formula & symmetry & theory & result \\
\hline
Ta2Rh & I4/mcm & HSE06 hybrid DFT & computed E_gap 0.00 eV \\
trigonal S4Se2Sn2Zr & P3m1, No. 156 & MACE-MPA-0+D3(BJ) (machine-learned potential) & bulk modulus B 38 GPa \\
tetragonal intermetallic CoCu5 & P4/mmm, No. 123 & r2SCAN+rVV10 & formation energy per atom 0.06 eV atom⁻¹ \\
tetragonal intermetallic Ti4Cr & I4/m, No. 87 & AM05 & density of states within about 0.2 eV of the Fermi energy 1.435 states/eV per atom \\